| crystal | system | functional | remark | result |
|---|---|---|---|---|
| wurtzite AlN with 6.25% Mg and 2.08% Mo on the cation sublattice | stress-free, one quasi-random Al44Mg3MoN48 cell, single domain | DFT-PBEsol | not checked against measurements | elastic stiffness constant C11 354 GPa; elastic stiffness constant C12 134 GPa; elastic stiffness constant C13 107 GPa; elastic stiffness constant C33 308 GPa; elastic stiffness constant C44 104 GPa |
| ZrO2 (Pca2₁) doped with Te at 12.5% of the cation sublattice | stress-free, one quasi-random Zr28Te4O64 cell, single domain, axis 1 the long one and 3 along the polarization as counted from fluorite | DFT-PBEsol | not checked against measurements | elastic stiffness constant C11 334 GPa; elastic stiffness constant C22 332 GPa; elastic stiffness constant C33 331 GPa; elastic stiffness constant C23 119 GPa; elastic stiffness constant C13 110 GPa; elastic stiffness constant C12 144 GPa |
| HfO2 (Pca2₁) doped with Ce at 6.25% of the cation sublattice | (111) film at +1% biaxial strain, one quasi-random Hf30Ce2O64 cell, single domain, axis 1 the long one and 3 along the polarization as counted from fluorite | DFT (r2SCAN) | not checked against measurements | elastic stiffness constant C11 330 GPa; elastic stiffness constant C22 396 GPa; elastic stiffness constant C33 390 GPa; elastic stiffness constant C23 126 GPa; elastic stiffness constant C13 93 GPa; elastic stiffness constant C12 125 GPa |
| wurtzite GaN alloyed with Sc at 50% of the cation sites | (0001) film at -3% biaxial strain, one quasi-random Ga24Sc24N48 cell, single domain | DFT (r2SCAN) | not checked against measurements | elastic stiffness constant C11 281 GPa; elastic stiffness constant C12 157 GPa; elastic stiffness constant C13 134 GPa; elastic stiffness constant C33 239 GPa; elastic stiffness constant C44 61 GPa |
| polar orthorhombic (Pca21) Hf0.5Zr0.5O2 with Y on 12.5% of the cation sites and compensating vacancies on 3.12% of the O sites | stress-free, one quasi-random Hf14Zr14Y4O62 cell, single domain, axis 1 the long one and 3 along the polarization as counted from fluorite | DFT (r2SCAN) | not checked against measurements | elastic stiffness constant C11 322 GPa; elastic stiffness constant C22 378 GPa; elastic stiffness constant C33 382 GPa; elastic stiffness constant C23 130 GPa; elastic stiffness constant C13 107 GPa; elastic stiffness constant C12 137 GPa |
| wurtzite GaN alloyed with Er at 50% of the cation sites | stress-free, one quasi-random Ga24Er24N48 cell, single domain | r²SCAN+rVV10 | not checked against measurements | elastic stiffness constant C11 197 GPa; elastic stiffness constant C12 125 GPa; elastic stiffness constant C13 118 GPa; elastic stiffness constant C33 168 GPa; elastic stiffness constant C44 67 GPa |
| cation-deficient wurtzite ZnO with 4.17% of cation sites vacant to compensate Al on 8.33% of cation sites | stress-free, one quasi-random Zn42Al4O48 cell, single domain | DFT-PBEsol | not checked against measurements | elastic stiffness constant C11 186 GPa; elastic stiffness constant C12 108 GPa; elastic stiffness constant C13 95 GPa; elastic stiffness constant C33 194 GPa; elastic stiffness constant C44 36 GPa |
| polar orthorhombic (Pca21) Hf0.5Zr0.5O2 with Er on 18.8% of the cation sites and compensating vacancies on 4.69% of the O sites | stress-free, one quasi-random Hf13Zr13Er6O61 cell, single domain, axis 1 the long one and 3 along the polarization as counted from fluorite | DFT-PBEsol | not checked against measurements; a more distorted form of the stress-free polar phase is lower | elastic stiffness constant C11 332 GPa; elastic stiffness constant C22 370 GPa; elastic stiffness constant C33 358 GPa; elastic stiffness constant C23 126 GPa; elastic stiffness constant C13 106 GPa; elastic stiffness constant C12 136 GPa |
| wurtzite GaN alloyed with Sc at 33.3% of the cation sites | (0001) film at +2% biaxial strain, one quasi-random Ga32Sc16N48 cell, single domain | DFT (LDA) | not checked against measurements | elastic stiffness constant C11 273 GPa; elastic stiffness constant C12 134 GPa; elastic stiffness constant C13 122 GPa; elastic stiffness constant C33 185 GPa; elastic stiffness constant C44 86 GPa |
| polar orthorhombic (Pca21) Hf0.5Zr0.5O2 with Ce on 6.25% of the cation sites | (111) film at +3% biaxial strain, one quasi-random Hf15Zr15Ce2O64 cell, single domain, axis 1 the long one and 3 along the polarization as counted from fluorite | DFT-PBEsol | not checked against measurements | elastic stiffness constant C11 227 GPa; elastic stiffness constant C22 341 GPa; elastic stiffness constant C33 343 GPa; elastic stiffness constant C23 100 GPa; elastic stiffness constant C13 56 GPa; elastic stiffness constant C12 73 GPa |
| wurtzite BeO alloyed with Mg at 4.17% of the cation sites | stress-free, one quasi-random Be46Mg2O48 cell, single domain | DFT-PBEsol | not checked against measurements | elastic stiffness constant C11 411 GPa; elastic stiffness constant C12 125 GPa; elastic stiffness constant C13 97 GPa; elastic stiffness constant C33 436 GPa; elastic stiffness constant C44 129 GPa |
| wurtzite GaN with 16.7% Ca and 16.7% Sn on the cation sublattice | stress-free, one quasi-random Ga32Ca8Sn8N48 cell, single domain | DFT-PBEsol | not checked against measurements; the gap is narrow, which makes responses unsure | elastic stiffness constant C11 242 GPa; elastic stiffness constant C12 110 GPa; elastic stiffness constant C13 94 GPa; elastic stiffness constant C33 241 GPa; elastic stiffness constant C44 63 GPa |